- a-SiO₂ with an OH site density of 4.1 sites/nm², trichloro(propyl)silane adsorbed, 1.45 nm² cell: transition-state theory on optB88-vdW//r²SCAN+rVV10 (remark: not checked against measurements; one patch of a glass that a learned potential made; the slab has a lower form) Arrhenius activation energy for molecular desorption (250 °C) 0.98 eV, log10 of the first-order rate constant for molecular desorption in s⁻¹ at 150 °C 6.0, log10 of the first-order rate constant for molecular desorption in s⁻¹ at 250 °C 8.2, log10 of the first-order rate constant for molecular desorption in s⁻¹ at 350 °C 9.7, log10 of the first-order rate constant for molecular desorption in s⁻¹ at 450 °C 10.8